Simulation summary

crystal; case; theory; remark; E(solute at its most stable site on either fracture surface) − E(solute on a substitutional site in bulk Ir) [eV]
Mg at the Σ9 (221)[1-10] symmetric tilt grain boundary in fcc Ir; one solute atom per 0.89 nm²; r2SCAN; not checked against measurements; -1.25